Calculated properties

According to r2SCAN+U, a (01-12) slab of magnesium nickel oxide Mg₅Ni₃O₈ (space group R-3m) (Mg₂Ni₂O₄ termination above Mg₃NiO₄, from the bulk band edges) has an ionization potential of 5.17 eV.

According to HSE06 hybrid DFT, AgRh(SO₄)₂(001) surface (space group C2/m) (half a layer of Ag termination above O, from the bulk band edges) has an ionization potential of 6.58 eV.

According to r2SCAN meta-GGA, Ag₂SeO₄(001) surface (space group Fddd) (2 O termination above Ag₂Se, from the bulk band edges) has an ionization potential of 6.65 eV.

According to HSE06 hybrid DFT, the (011) surface of Sr(N3)2 (space group Fddd) (ending in N over N, N and Sr, from the bulk band edges) has an ionization potential of 7.19 eV.

According to r2SCAN meta-GGA, a (100) slab of yttrium iridium fluoride YIrF₇ (space group P2₁/c) (F termination above F, from the bulk band edges) has an ionization potential of 7.96 eV.

According to HSE06 hybrid DFT, the (101) surface of CaV3O8 (space group C2/m) (ending in O over O and 2 O, from the bulk band edges) has an ionization potential of 7.84 eV.

At the r2SCAN+rVV10 level, Mg₂Sn₂As₃P(100) surface (space group C2) (half a layer of As termination above MgSn, from the bulk band edges) shows an ionization potential of 5.43 eV.

According to HSE06 hybrid DFT, a (20-1) slab of Zn₂O(SO₄) (space group C2/m) (O termination above 2 Zn, from the bulk band edges) has an ionization potential of 9.01 eV.